* Mn3STe2 (P3m1): HSE06 hybrid DFT (remark: doubtful) calculated band gap E<sub>g</sub> 0.91 eV
* Na<sub>2</sub>H<sub>11</sub>PO<sub>8</sub> (No. 31), -1.5% uniaxial strain along [100]: PET-OMat-S+D3(BJ) (machine-learned potential) strain energy per atom 0.271 meV per atom, uniaxial stress (tension positive) -0.648 GPa